First-principles data

We ran r²SCAN on LaCoGe (space group I41md) and found that its theoretical density is 6.85 g/cm³, its formation energy ΔEcp relative to the most competing phases is 109 meV per atom, its cohesive energy (E_coh) is 4.70 eV per atom and its density of states at the Fermi level is 0.60 per eV per atom.

When Pt₃Ga₅Sn (space group P3m1) is calculated with r²SCAN, the atomic volume is 18.3 Å3/atom.